Computed values

Formula & System & Method & Conduction band minimum below the vacuum level [eV] \\
\hline
cubic scandium nitride (0 0 1) surface & 6.7 Å slab & PW91 & 3.37 \\